When Ba2OAtF (C2/m) is calculated with r²SCAN+rVV10, the NN Ba–O separation is 2.54 angstrom, the NN Ba–F separation is 2.58 angstrom and the NN Ba–At separation is 3.74 angstrom.
When CrTi4S8 (C2/m) is calculated with r²SCAN, the NN Ti–S separation is 2.38 angstrom and the NN Cr–S separation is 2.43 angstrom.
We ran r²SCAN+rVV10 on La2AgBi (P4/mmm) and found that its NN La–Ag separation is 3.39 angstrom and its NN La–Bi separation is 3.39 angstrom.
We ran r²SCAN on Sc4Rh2CuGa (R-3m) and found that its NN Sc–Cu separation is 2.76 angstrom, its NN Sc–Rh separation is 2.78 angstrom and its NN Sc–Ga separation is 2.84 angstrom.
When CoZn5 (P-62m) is calculated with r²SCAN, the NN Co–Zn separation is 2.59 angstrom and the minimum Zn–Zn interatomic distance is 2.62 angstrom.
We ran r²SCAN+rVV10 on RbNa3Au2Sb2 (Pm) and found that its NN Au–Sb separation is 2.66 angstrom, its NN Na–Sb separation is 3.17 angstrom, its NN Na–Au separation is 3.36 angstrom and its NN Rb–Au separation is 3.44 angstrom.
When C7H9AuN4S2 (P-1) is calculated with r²SCAN+rVV10, the NN C–H separation is 1.08 angstrom, the NN C–N separation is 1.17 angstrom, the NN C–S separation is 1.66 angstrom and the NN Au–S separation is 2.31 angstrom.
We ran r²SCAN on antiperovskite Ho3InN and found that its NN Ho–N separation is 2.38 angstrom and its NN Ho–In separation is 3.37 angstrom.
When Zr2FeCu (P4/mmm) is calculated with r²SCAN, the NN Zr–Cu separation is 2.80 angstrom and the NN Zr–Fe separation is 2.80 angstrom.
We ran r²SCAN on Y4CuIn (P21/m) and found that its NN Y–Cu separation is 2.71 angstrom and its NN Y–In separation is 3.16 angstrom.
We ran r²SCAN on TiTaFe2Ir2Al2 (P-4m2) and found that its NN Fe–Al separation is 2.61 angstrom, its NN Ir–Al separation is 2.61 angstrom, its NN Ti–Fe separation is 2.61 angstrom, its NN Ti–Ir separation is 2.61 angstrom and its NN Ta–Fe separation is 2.62 angstrom.
We ran r²SCAN on LiSrPuO5 (C2/c) and found that its NN Pu–O separation is 1.90 angstrom, its NN Li–O separation is 1.98 angstrom and its NN Sr–O separation is 2.44 angstrom.
We ran r²SCAN on Ca7Ge3N2 (Cmmm) and found that its NN Ca–N separation is 2.26 angstrom, its minimum Ge–Ge interatomic distance is 2.91 angstrom and its NN Ca–Ge separation is 3.13 angstrom.
When La2Ni3IrSb4 (P-4m2) is calculated with r²SCAN, the NN Ni–Sb separation is 2.52 angstrom, the NN Ir–Sb separation is 2.63 angstrom and the NN La–Ni separation is 3.33 angstrom.
When CsPuO2(CO3) (P63/mmc) is calculated with r²SCAN, the NN C–O separation is 1.28 angstrom, the NN Pu–O separation is 1.80 angstrom and the NN Cs–O separation is 3.19 angstrom.
When ScPt2Zn2Ga2 (R-3m) is calculated with r²SCAN, the NN Pt–Ga separation is 2.52 angstrom, the NN Pt–Zn separation is 2.55 angstrom and the NN Sc–Ga separation is 2.76 angstrom.